polar orthorhombic (space group No. 29) Hf0.5Zr0.5O2 co-substituted with Y (3.12% of cation sites) and Gd (3.12% of cation sites) plus compensating O-site vacancies (1.56% of O sites), no applied stress, one quasirandom Hf15Zr15YGdO63 supercell, single-domain homogeneous reversal by way of the T phase (P4_2/nmc); LDA (remark: the same calculation in r2SCAN+rVV10 missed its lab check; real films switch at far lower fields); intrinsic coercive field from max. dE/dP along the path, forward switching: 9.7 MV/cm; intrinsic coercive field from the maximum slope of the switching path, backward: 7.8 MV/cm
bare Ru(0001) slab, (cyclopentadienyl)tris(dimethylamido)hafnium adsorbed on a full inhibitor layer of thiophene (bound by thiophene → C4H4S*; 2.5 per nm²), less one molecule per cell,, 1.57 nm² surface unit cell; rev-vdW-DF2//r²SCAN+rVV10 (remark: not checked against measurements); molecular ΔE_ads (negative for binding): -0.97 eV
HF(a) → F(a) + H(a) dissociation step on the Al/Rh-terminated RhAl(110) facet; r²SCAN+rVV10//rev-vdW-DF2 (remark: not checked against measurements); reaction energy relative to isolated adsorbed species, without coadsorbate interactions: -1.22 eV
4H-silicon carbide (P6_3mc), Sc substitutional on Si, quasi-cubic Si site, spin moment 1 μB in charge state 0 and 0 μB in charge state -1; DD-r²SCAN; configuration-coordinate difference ΔQ between the q = 0 and q = -1 equilibrium geometries: 1.09 amu^½ Å; largest single-atom relaxation between charge states 0 and -1: 0.14 Å
adsorbed Au monomer on clean NiSi(010) (Miller indices referred to the Pnma cell with shortest edge b); RPBE (remark: the same calculation in r2SCAN+rVV10 missed its lab check on barriers; the thin slab distorts; the surface is metastable, as it has a lower form); lowest hopping diffusion barrier: 0.108 eV; second-lowest directional hopping barrier for surface diffusion: 1.040 eV
a-In2O3, O atom (neighbours In at 2.12 Å (which has 6 O), In at 2.12 Å (5 O), In at 2.19 Å (5 O)), quenched structure 1, no defects, broadening of 1 eV, energy axis shifted so the ZnO peak matches experiment; r²SCAN with a full core hole (remark: such values missed their lab check; a learned potential made the glass); photon energy at which the O K-edge absorption cross section first reaches 0.25 Mb: 531.25 eV; O K-edge absorption centroid position in the 528–548 eV window: 538.06 eV; O K-edge NEXAFS peak position (1st of 2): 533.3 eV; photon energy of O K-edge absorption peak 2 of 2: 538.4 eV
InMe3 adsorbed on bare β-Mo2N(001), coverage 0.69 per nm², intact; r²SCAN+rVV10 (remark: the surface is metastable, as it has a lower form; at best metastable, as a reacted form is lower in r2SCAN+rVV10); net atoms-in-molecules (Bader) charge on the adsorbate: -0.46 e; adsorbate-induced work-function shift, Δφ: -0.21 eV
antipolar orthorhombic (Pbca) HfO2 doped with 6.25 cat.% Sc, charge-compensated by oxygen vacancies on 1.56% of the O sites, in-plane lattice fixed to the polar phase's (001) plane at -3% biaxial strain, most stable orientation of this phase, one Hf30Sc2O63 special quasirandom structure; r²SCAN+rVV10 (remark: not checked against measurements); relative energy (polar Pca2_1 film = 0): -91.4 meV per formula unit
aqueous oxidation of the Si-Si bond of SiH2-SiH2 in the ring SiH2(SiH2)4 (a cluster model of amorphous silicon) by HO2⁻, 3 extra explicit H2O, [etchant] = 1 M, multistep oxidation pathway; PBE0-D3(BJ)/SMD//B3LYP-D4 (remark: this method missed its lab check; the change with temperature is unreliable); log10 of the reaction rate per bond in 1/s from the Eyring equation at 80 °C with 1 M etchant: 4.8
monoclinic zirconia (P2_1/c), Te substitutional on O, lowest-energy configuration for each charge state; HSE06 (remark: the supercell may bias an open shell's anisotropy; not checked against measurements); change in defect formation energy at -1.5% volumetric strain under hydrostatic deformation, charge state -1, Fermi level at the VBM: 270 meV; change in defect formation energy at +1.5% volumetric strain under hydrostatic deformation, charge state -1, Fermi level at the VBM: -285 meV; E_form(ε_biax = -2%) − E_form(ε_biax = 0), (001) plane, q = -1, EF = EV: 1079 meV; E_form(ε_biax = +2%) − E_form(ε_biax = 0), (001) plane, q = -1, EF = EV: -944 meV; formation energy relative to the unstrained crystal at -1% strain under [100] uniaxial stress, charge -1, Fermi energy at the valence band edge: 101 meV; formation energy relative to the unstrained crystal at +1% strain under [100] uniaxial stress, charge -1, Fermi energy at the valence band edge: -121 meV
Si interstitial inside the layer of free-standing monolayer 2H-WSe2; r²SCAN+rVV10 (remark: the carrier is lower when delocalised; the same atoms are lower as another defect; such values missed their lab check); (0/-) defect level above the top of the valence band: 2.11 eV; (0/-) defect level below the bottom of the conduction band: -0.41 eV; charge-state transition energy E(0/-1) on the absolute vacuum scale: -3.23 eV
N2* → 2 N* on Rh(211); optB88-vdW//rev-vdW-DF2 (remark: not checked against measurements); reaction energy relative to isolated adsorbed species, without coadsorbate interactions: -0.34 eV
NH2/OH/NH-terminated amorphous Si2N2O (1.7, 3.4 and 3.4 groups/nm², respectively), reaction NH2* + BuSH → SBu* + NH3 (BuSH = butanethiol), surface cell area 1.18 nm², p = 10 Pa; transition-state theory on optB88-vdW//r²SCAN+rVV10 (remark: r2SCAN+rVV10 missed its lab check on sticking probabilities; its edge-sharing tetrahedra may be unusually reactive; one patch of a glass that a learned potential made; the slab has a lower form); Ea(from adsorbed state, 250 °C) in the Arrhenius rate law: 1.20 eV; log10 of the rate constant from the adsorbed state in s⁻¹ at 250 °C: -0.1; base-10 logarithm of the reverse rate coefficient in s⁻¹ at 250 °C: 3.6; lg of the reactive collision probability at the surface at 250 °C: -9.9
w-Al0.67Sc0.33N:B with B at 8.33% of cation sites, (0001) epitaxial film, -1% biaxial strain, alloy modeled by one Al28Sc16B4N48 SQS; r²SCAN+rVV10; mean Z*⊥(Al), perpendicular to c: 2.64 e; Z*33(Al), mean, with axis 3 along c: 2.75 e; mean Z*⊥(Sc), perpendicular to c: 3.12 e; Z*33(Sc), mean, with axis 3 along c: 3.33 e; mean Z*⊥(B), perpendicular to c: 2.39 e; Z*33(B), mean, with axis 3 along c: 2.44 e
cobalt (P6_3/mmc), cleavage fracture on a (0001) plane decorated with Re_Co substitutional defects, rhenium sheet concentration 4.78/nm², equivalent to 1 in every 4 primitive planar cells, neutral supercell, split at an interlayer distance of 1.98 Å; r²SCAN+rVV10 on rescaled PBEsol geometries (remark: the same calculation in PBEsol missed its lab check); relaxed ΔW_sep per Re atom (bulk-to-surface E_seg, negative if embrittling): 0.34 eV; relative change in relaxed W_sep vs. the pure crystal: 5.0 %
aqueous Si–N bond hydrolysis in the silicon nitride model cluster Si(OH)3-NHSiH3 with assistance from H2PO4⁻, plus 3 explicit H2O, etchant conc. 1 M, proceeding associatively on a path other than the lowest found; ωB97M-V/SMD//B3LYP-D4 (remark: this method missed its lab check; ωB97M-V's Si-N barriers are far below those from measured etch rates); activation free energy at 25 °C (largest rise from the reactants or any earlier minimum): 62.6 kJ mol⁻¹
α-alumina, Zr substitutional on Al, charge 0, spin 1/2, about C1 symmetry, nucleus: Al with 6 O at 1.83 to 1.98 Å, 3.64 Å from the atom with the most spin; HSE06 (remark: the isotropic part lacks core polarization); ²⁷Al Fermi contact coupling A_iso: 18.2 MHz; axial hyperfine coupling constant b of ²⁷Al with A∥ = a + 2b: 0.94 MHz
initially bare amorphous HfO2, after replacing 0.8 O per nm² by S, reaction O(surface) + H2S(g) → S(surface) + H2O(g), 1.20 nm² cell; r²SCAN+rVV10 (remark: not checked against measurements; one patch of a glass that a learned potential made); mean ΔE_rxn from zero up to this coverage: -0.44 eV
amorphous In-Ga-Zn oxide (In:Ga:Zn = 2:1:2), O atom (of a hydroxyl; neighbours Ga at 2.04 Å (which has 5 O), Ga at 2.07 Å (5 O), Zn at 2.13 Å (5 O); H at 0.974 Å; 0.97 Å from the defect) at interstitial H (charge +1; as a hydroxyl; nearest metals Ga at 2.3 Å, Zn at 2.4 Å, Ga at 2.5 Å, Ga at 2.9 Å and In at 3.3 Å); r²SCAN (remark: not checked against measurements; a learned potential made the glass; includes a lasting rearrangement of the glass; without the cell's charged background, about 0.2 eV higher per unit of positive charge; with the core hole its sign may differ); initial-state O 1s core-level binding energy shift relative to the O average in the defect-free film: 1.21 eV; initial-state oxygen 1s core-electron binding energy minus that of the same atom without the defect: 1.03 eV
gas-phase reaction Al(C2H5)2I → Al(C2H5) + CH3CH2I; PBE0-D3(BJ) (remark: not checked against measurements); ΔH_rxn at 298 K: 304.7 kJ mol⁻¹; entropy change on reaction at a temperature of 298 K and a pressure of 1 bar: 163 J/(mol K)
silicon (100) surface, 2×1 dimer reconstruction, with one hydrogen atom on each dimer atom, AsH3 adsorbed, 1.18 nm² surface unit cell; HSE06-D3(BJ)//r²SCAN+rVV10 (remark: not checked against measurements); molecular ΔE_ads (negative for binding): -0.33 eV
titanium trialuminide (I4/mmm), Mg substitutional on Al, 4d Wyckoff site of Al, TiAl3 structure type, Pearson symbol tI8; RPBE (remark: not checked against measurements); defect formation energy relative to the lowest-energy Mg site at the Al-rich limit where a native defect becomes spontaneous: 1.26 eV; defect formation energy relative to the lowest-energy Mg site at the Ti-rich limit where a native defect becomes spontaneous: 0.14 eV; defect formation energy relative to the lowest-energy Mg site, with chemical potentials halfway between their extremes: 0.14 eV
N occupying the oxygen site in a-InGaZnO4 cooled from the melt at 3 K/ps, averaged over sites; HISS (remark: a learned potential made the glass; not checked against measurements, and a related check on crystals missed); incorporation energy of ½N2 into the O vacancy (initial charge 0, final charge -1, Fermi energy at the CBM, negative if exothermic): -0.53 eV; incorporation energy of ½N2 into the O vacancy (initial charge +2, final charge -1, Fermi energy at the CBM, negative if exothermic): -1.47 eV
the aqueous equilibrium [MoO2(OH)2(H2O)] + C6H6O3 ⇌ [MoO2(C6H5O3)(OH)(H2O)] + H2O, ligand, in any protonation state: maltolate; ωB97M-V/SMD//B3LYP-D4 with 12 explicit outer waters plus a DLPNO-CCSD(T) correction found without them (remark: not checked against measurements, and ωB97M-V/SMD's mean absolute error on binding constants is 1.8 log units); common logarithm of the reaction equilibrium constant at 25 °C: 10.0
AlN (F-43m), Se on N's site at the intrinsic stacking fault on (111), charge +1; HSE06 on r²SCAN geometries (VASP) (remark: not checked against measurements; uncertain by about 0.02 eV from the potential step across the fault); dopant segregation energy at the site closest to the fault plane, taken from the side of the polar fault with the lower dopant energy, negative values meaning segregation is favored: 0.550 eV; dopant segregation energy at the most favorable site near the fault, taken from the side of the polar fault with the lower dopant energy, negative values meaning segregation is favored: -0.130 eV
an isolated pair of neutral Rh and Pt atoms, lowest electronic state found, relative to the separate atoms; scalar-relativistic r²SCAN (remark: not checked against measurements; lacks spin-orbit coupling, which matters here); energy relative to the separated atoms at R = 1.1 Å: 155.1 eV; energy relative to the separated atoms at R = 1.2 Å: 96.26 eV; energy relative to the separated atoms at R = 1.3 Å: 59.85 eV; energy relative to the separated atoms at R = 1.4 Å: 35.82 eV; energy relative to the separated atoms at R = 1.5 Å: 20.70 eV; energy relative to the separated atoms at R = 1.6 Å: 11.18 eV
[Ru(NH3)5(OH)]2+ in water, spin-1/2 octahedral complex; ωB97M-V/SMD//B3LYP-D4 with no outer waters; energy of the highest occupied molecular orbital: -8.979 eV; orbital energy of the possibly diffuse LUMO: -0.403 eV; Gibbs energy of solvation in a continuum solvent: -865.5 kJ mol⁻¹; μ (center-of-mass origin): 8.92 D
SiGe (F-43m) with P replacing 3.7% of the Ge atoms (8.7×10²⁰ cm⁻³), ordered-alloy model without spin-orbit coupling, periodic arrangement of neutral dopant atoms, undoped bulk r2SCAN cell dimensions; r²SCAN (remark: not checked against measurements); v_doped/v_undoped (band velocity at the Fermi surface, supercell folding corrected): 0.98; unfolded-band spectral weight at kF: 94 %; P character of the band at the Fermi surface: 5.6 %; host band weight on the substitution site before doping (at the Fermi surface): 2.0 %
reaction CH2CHC* → CH2* + CHC* on Co/Si-terminated CoSi(100) precovered with 9.4 SiCl per nm², 1.17 nm² surface supercell; rev-vdW-DF2 (remark: not checked against measurements; the layer rearranges into a higher form than its reference, and a lower one may exist); reaction energy relative to isolated adsorbed species, without coadsorbate interactions: -0.05 eV
a-In-Ga-O (cation ratio In:Ga = 1:5), O atom (bonded to 3 Ga; 2.38 Å from the defect) at interstitial H (charge +1; as a hydroxyl; nearest metals Ga at 2.3 Å, Ga at 2.4 Å, Ga at 2.5 Å, Ga at 2.8 Å and Ga at 3.4 Å); r²SCAN (remark: such values missed their lab check; a learned potential made the glass; includes a lasting rearrangement of the glass); ¹⁷O NMR quadrupolar coupling parameter C_Q: 4.96 MHz; ηQ: 0.64
MoO((CH3)3CN) adsorbed on the Mo (110) facet; optB88-vdW//rev-vdW-DF2 (remark: the same calculation in rev-vdW-DF2 missed its lab check; a ligand is bound by another atom than usual); ΔEf (vs. Mo(s), CH4(g), NH3(g), H2O(g), H2(g)): -0.03 eV
wurtzite CoO(0001) with 5.7 bridging OH per nm² (a model of cobalt's native oxide), reaction O-H* + Ru(tmm)(CO)3 → O-Ru(CO)3(tmm·H)* (Ru(tmm)(CO)3 = tricarbonyl(trimethylenemethane)ruthenium) at a full inhibitor layer of acetic acid (bound by AcOH + OH* → C2H3O2* + H2O; 5.7 per nm²), less one molecule per cell,, 1.40 nm² cell; r²SCAN+rVV10 (remark: not checked against measurements; a higher saddle may lie on the way; an unconfirmed saddle); apparent activation energy relative to the separated reactants: 0.84 eV; surface reaction barrier starting from the adsorbed state: 1.56 eV; ΔETS = ETS(with inhibitor) − ETS(without inhibitor), best site on each surface: 0.64 eV